Calculated properties

Al in place of Hf paired with a vacancy of O at the 180° domain wall on (010) in polar orthorhombic (Pca21) Hf0.5Zr0.5O2 (with the tetragonal pattern kept and the polar layers in register, cations ordered in planes that alternate along c, charge +1, defect at (0, 0, 0) and (-0.25, -0.25, 0.25) of the non-polar parent's cell, 3-fold O site, one defect per 53 Å² of wall) was studied in r2SCAN+rVV10, where its shortest bond of Al (at its best place at the wall) equals 1.80 Å, its Bader charge of Al (at its best place at the wall) equals 2.58 e, its shortest bond of Al (in its preferred domain) equals 1.81 Å and its Bader charge of Al (in its preferred domain) equals 2.59 e.